{"formula": "gas-phase reaction SiMe3(StBu) → SiMe3 + StBu", "xc": "CCSD(T)//PBE0-D3(BJ)", "remark": "not checked against measurements", "DH_298 (bond dissociation enthalpy) [kJ/mol]": 372.0}
{"formula": "thermal ALD of RuSi on Ru/Si-terminated CsCl-type RuSi(110) from Ru(dmbd)(CO)3, then SiH3Cl", "case": "doses: 10 Pa for 2 s then 100 Pa for 10 s, with 5 s purges, dmbd: 2,3-dimethylbutadiene", "xc": "a mean-field microkinetic model on rev-vdW-DF2 (worse than guessing on published processes)", "remark": "this model missed its lab check; growth from the precursor alone may be false; the model has no sink for the precursor's carbon, so any that stays limits growth; some by-products' volatility is assumed; saturation is unsure, as dense layers rebuild the surface; no growth of RuSi, with solid C favoured; that may be false, as this functional puts deposition too far uphill", "net number of Ru atoms deposited per unit area per cycle at 100 °C [atoms/nm²]": 0.00, "net number of Si atoms deposited per unit area per cycle at 100 °C [atoms/nm²]": 0.00, "net number of Ru atoms deposited per unit area per cycle at 200 °C [atoms/nm²]": 0.00, "net number of Si atoms deposited per unit area per cycle at 200 °C [atoms/nm²]": 0.00}